rev-vdW-DF2//r2SCAN+rVV10 run on Ge(100)-(2×1) with OH-Ge-Ge-H dimers, all oriented the same way along the row, reaction O-H* + Ta(NMe2)5 → O-Ta(NMe2)4* + HNMe2 (first ligand exchange), in-plane supercell area 1.28 nm² (remark: r2SCAN+rVV10 missed its lab check on barriers) finished: Ea from the adsorbed state = 0.09 eV, relative energy of the transition state (zero = separated reactants) = -0.69 eV, reverse reaction barrier relative to the adsorbed product state = 1.30 eV, ΔE‡_overall, largest rise from any state to a subsequent one, desorption step included = 0.85 eV
rev-vdW-DF2//r2SCAN+rVV10 run on 4H-SiC(000-1), with one H on each top C atom, etch step (*Si)3CH + NF2(g) → (*Si)3C• + NHF2(g) (NF2• taking H), 0.98 nm² cell (remark: r2SCAN+rVV10 missed its lab check on barriers; on the hexagonally stacked one of this polytype's two terraces; semilocal DFT tends to lower or remove radicals' barriers) finished: Ea (from the adsorbed state) = 0.70 eV, transition state energy ETS referenced to the free reactants = 0.54 eV, ΔE_overall (maximum of later-state minus earlier-state energy, incl. desorption) = 1.25 eV
HSE06-D3(BJ)//r2SCAN+rVV10 run on clean (110)-oriented GaAs surface, reaction AsH3(g) → AsH2* + H* (dissociative adsorption; AsH2 goes to the Ga atom and H to the Sb atom) at two bonded surface atoms (bare Ga and bare Sb), in-plane supercell area 1.35 nm² (remark: r2SCAN+rVV10 missed its lab check on barriers) finished: Ea from the adsorbed state = 1.20 eV, relative energy of the transition state (zero = separated reactants) = 0.35 eV, backward reaction barrier = 0.59 eV
rev-vdW-DF2//r2SCAN+rVV10 run on α-cristobalite SiO2(101) with a single-silanol density of 4.9 nm⁻², reaction O-AlH2(NEtMe2)* + H2O → O-AlH(OH)(NEtMe2)* + H2 (co-reactant's ligand exchange; following O-H* + AlH3(NEtMe2) → O-AlH2(NEtMe2)* + H2; the grafted Al is bonded to one O of the surface), A_cell = 1.63 nm² (remark: r2SCAN+rVV10 missed its lab check on barriers) finished: activation energy Ea measured from the adsorbed state = 0.52 eV, transition state energy ETS referenced to the non-interacting reactants = -0.19 eV, reverse barrier height measured from the adsorbed product state = 1.41 eV
HSE06-D3(BJ)//r2SCAN+rVV10 with a ωB97M-V cluster correction run on hydrogen-passivated Si0.5Ge0.5(100)-2×1 surface with a single H bonded to every dimer atom, etch step (*Ge)(*Si)(*SiH)GeH + HF(g) → (*Ge)(*SiH)GeHF + *SiH (HF breaking the Ge-Si back bond), reactive Ge (initial bond lengths to H, Si, Si, Ge of 1.54, 2.40, 2.46, 2.44 Å), scission of the 2.40 Å bond, 1.22 nm² supercell (remark: r2SCAN+rVV10 missed its lab check on barriers; one random arrangement of the alloy) finished: Ea (from the adsorbed state) = 2.07 eV, transition state energy ETS referenced to the free reactants = 1.88 eV, ΔE‡_rev = 1.62 eV, overall activation energy (maximum energy increase from any state to any subsequent state) = 2.07 eV
ωB97M-V//r2SCAN+rVV10 run on otherwise adsorbate-free InN(11-20) surface, reaction NH3(g) + H* → NH2* + H2(g) (exchange with a surface group; the molecule's H atom bonds to the surface group's H atom, and the rest of the molecule stays on the surface) at a surface In atom, in-plane supercell area 1.40 nm² (remark: not checked against measurements; a higher saddle may lie on the way; a lower path may exist; the barrier may be largely the molecule's release from another site; the saddle covers only a later part of the step) finished: Ea from the adsorbed state = 1.82 eV, relative energy of the transition state (zero = separated reactants) = 0.13 eV, ΔE‡_overall, largest rise from any state to a subsequent one, desorption step included = 1.88 eV
HSE06-D3(BJ)//r2SCAN+rVV10 run on H-terminated GaN(000-1), reaction InCH3(g) + H* → InH(CH3)* (insertion in a surface bond) at a surface N atom, H on 3 of every 4 surface atoms, 1.05 nm² slab cell (remark: not checked against measurements) finished: Ea from the adsorbed state = 1.68 eV, relative energy of the transition state (zero = separated reactants) = 0.31 eV, backward reaction barrier = 1.30 eV
HSE06-D3(BJ)//r2SCAN+rVV10 run on β-Si3N4(0001) surface with 6.0 NH2/nm² and 6.0 NH/nm², reaction N-H* + [Cu(iPr-amd)]2 → N-Cu2(iPr-amd)* + HiPr-amd (first ligand exchange; iPr-amd = N,N'-diisopropylacetamidinato), A_cell = 1.50 nm² (remark: r2SCAN+rVV10 missed its lab check on barriers; crowded by its periodic images) finished: activation energy Ea measured from the adsorbed state = 0.87 eV, transition state energy ETS referenced to the non-interacting reactants = -0.58 eV, reverse barrier height measured from the adsorbed product state = 0.24 eV
RPBE//r2SCAN+rVV10 run on clean (110)-oriented GaAs surface, reaction AsH2C(CH3)3(g) → AsHC(CH3)3* + H* (dissociative adsorption; AsHC(CH3)3 goes to the Ga atom and H to the As atom) at two top atoms that face each other across a trough (bare Ga and bare As), in-plane supercell area 1.35 nm² (remark: r2SCAN+rVV10 missed its lab check on barriers) finished: Ea from the adsorbed state = 0.57 eV, relative energy of the transition state (zero = separated reactants) = 0.50 eV, backward reaction barrier = 0.12 eV
ωB97M-V//r2SCAN+rVV10 run on MgF2(110) surface, ligand transfer F* + Al(CH3)3 → CH3* + AlF(CH3)2, which hands CH3 to a top Mg atom (originally bonded to 5 F; already with 1 CH3 in place of as many F), 1.58 nm² slab cell (remark: r2SCAN+rVV10 missed its lab check on barriers; no saddle was found; the barrier may be largely the molecule's release from another site; the product has a lower form) finished: Ea from the adsorbed state = 3.39 eV
RPBE//r2SCAN+rVV10 run on RuAl(110) with 1.0 Cl per square nanometre adsorbed on its terrace, etch step *Ru + *Cl → RuCl(g) (the Ru is an adatom, and takes Cl from the terrace), 1.00 nm² slab cell (remark: not checked against measurements; its electronic state is in doubt; r2SCAN+rVV10's magnetism here may be an artefact) finished: activation energy Ea = 0.28 eV, activation energy of the reverse reaction, measured from the adsorbed products = 0.81 eV
r2SCAN+rVV10 run on clean (10-10)-oriented AlN surface, reaction C3H8(g) → CH(CH3)2* + H* (dissociative adsorption; CH(CH3)2 goes to the Al atom and H to the N atom) at two bonded surface atoms (bare Al and bare N), in-plane supercell area 1.23 nm² (remark: this method missed its lab check on barriers) finished: Ea from the adsorbed state = 0.84 eV, relative energy of the transition state (zero = separated reactants) = 0.24 eV, backward reaction barrier = 1.83 eV, overall activation energy, largest rise from any state to a later one = 0.84 eV